At the r2SCAN level, BaYCuSe3 [Cmcm, #63] ((001) biaxial strain, ε = -3%) shows an energy relative to the unstrained structure of 17.72 meV/atom and an avg. in-plane stress (+ = tension) of -3.846 GPa.
According to r2SCAN+D3(BJ), cinnabar (HgS) [P3221] (-1.6% biaxial strain in the (11-20) plane) has an energy relative to the unstrained structure of 2.081 meV/atom and an avg. in-plane stress (+ = tension) of -0.888 GPa.
At the PBEsol level, Cs2K3NaH4F2 [C2, #5] ((001) biaxial strain, ε = +1%) shows an energy relative to the unstrained structure of 0.407 meV/atom and an avg. in-plane stress (+ = tension) of 0.282 GPa.
At the OFR2 level, ScAlN2 [P3m1, #156] (uniaxial [11-20] strain of -0.75%) shows an energy relative to the unstrained structure of 0.397 meV/atom and a uniaxial stress (tension positive) of -1.356 GPa.
According to Tersoff (force field), zinc-blende gallium monoarsenide [F-43m, #216] ((110) biaxial strain, ε = +2%) has an energy relative to the unstrained structure of 7.700 meV/atom and an avg. in-plane stress (+ = tension) of 2.703 GPa.
At the PET-MAD-S 1.6 (machine-learned potential) level, In2GeTe [I-42d, #122] (biaxially strained by +1.6% in the (001) plane, cell otherwise fixed) shows an energy relative to the unstrained structure of 4.798 meV/atom and an avg. in-plane stress (+ = tension) of 1.435 GPa.
At the MS-PBEl level, Si4C3Ge [P-43m] (-3% biaxial strain in the (001) plane) shows an energy relative to the unstrained structure of 22.85 meV/atom and an avg. in-plane stress (+ = tension) of -9.946 GPa.
At the PBEsol level, In4N3As [P3m1] (-3.6% uniaxial strain along [0001]) (remark: doubtful) shows an energy relative to the unstrained structure of 10.18 meV/atom.
At the r2SCAN level, Ga4SiO8 [C2/m, #12] ((001) biaxial strain, ε = +1.5%) shows an energy relative to the unstrained structure of 5.206 meV/atom and an avg. in-plane stress (+ = tension) of 5.274 GPa.
According to r2SCAN, CsCuSe [Cmcm] (+1.2% uniaxial strain along [100]) has an energy relative to the unstrained structure of 0.286 meV/atom and a uniaxial stress (tension positive) of 0.209 GPa.
At the PBEsol level, phenacite-type trigermanium tetranitride ((10-10) biaxial strain, ε = -2%) shows an energy relative to the unstrained structure of 10.85 meV/atom and an avg. in-plane stress (+ = tension) of -7.142 GPa.
According to Stillinger-Weber (force field), zinc-blende CdS [F-43m] (+1.5% uniaxial strain along [111], other dimensions held) has an energy relative to the unstrained structure of 2.119 meV/atom and a uniaxial stress (tension positive) of 1.807 GPa.
At the r2SCAN level, Li2Ba2ZrS5 [C2/m, #12] ((001) biaxial strain, ε = -1%) shows an energy relative to the unstrained structure of 1.542 meV/atom and an avg. in-plane stress (+ = tension) of -1.066 GPa.
At the PBEsol level, CaAgRhH6 [F-43m, #216] (uniaxial [001] strain of +1.5%) shows an energy relative to the unstrained structure of 0.471 meV/atom and a uniaxial stress (tension positive) of 1.105 GPa.
At the PBEsol level, Ga2Al3P3As2 [R3m] (+0.5% biaxial strain in the (0001) plane) shows an energy relative to the unstrained structure of 0.584 meV/atom and an avg. in-plane stress (+ = tension) of 0.873 GPa.
At the Stillinger-Weber (force field) level, zinc monosulfide [P3m1, #156] (+5.4% [0001]/[1-100] shear strain) shows an energy relative to the unstrained structure of 4.033 meV/atom and a τ of 1.304 GPa.
At the PBEsol+D3(BJ) level, MgZnTe2 [P-4m2, #115] (uniaxial [001] strain of -1.2%) shows an energy relative to the unstrained structure of 0.417 meV/atom and a uniaxial stress (tension positive) of -0.365 GPa.
According to PET-OMat-S (machine-learned potential), CsKIn2O2 [Cm, #8] (+2.4% [001]/[010] shear strain) has an energy relative to the unstrained structure of 0.668 meV/atom and a τ of 0.325 GPa.
According to MACE-MPA-0 (machine-learned potential), wurtzite magnesium telluride (+4.5% [11-20]/[1-100] shear strain) has an energy relative to the unstrained structure of 2.465 meV/atom and a τ of 0.516 GPa.
At the PBEsol level, half-Heusler HfPdSn ((111) biaxial strain, ε = -2.4%) shows an energy relative to the unstrained structure of 20.51 meV/atom and an avg. in-plane stress (+ = tension) of -6.651 GPa.
At the PBEsol level, Ba3P2O8 [R-3m, #166] (+2.25% [1-100]/[11-20] shear strain) shows an energy relative to the unstrained structure of 0.737 meV/atom and a τ of 0.730 GPa.
According to rVV10, 4H-gallium monoselenide (uniaxial [11-20] strain of +1%) has an energy relative to the unstrained structure of 0.609 meV/atom and a uniaxial stress (tension positive) of 0.758 GPa.
At the r2SCAN level, lithium hexafluorotitanate [P-31m, #162] (+1.12% [0001]/[1-100] shear strain) shows an energy relative to the unstrained structure of 0.198 meV/atom and a τ of 0.565 GPa.
According to revTPSS, wurtzite aluminium nitride [P6_3mc, #186] (uniaxial [0001] strain of +0.5%) has an energy relative to the unstrained structure of 0.239 meV/atom and a uniaxial stress (tension positive) of 1.600 GPa.